According to r2SCAN on a learned potential's paths, migration of the scandium vacancy in AlScN$_{2}$ (Pmc2$_{1}$, orthorhombic) (ion charge: 3, path: the easiest that leads in all three directions) has a migration energy for three-dimensional diffusion on the ion's own sublattice alone of 3.62 eV.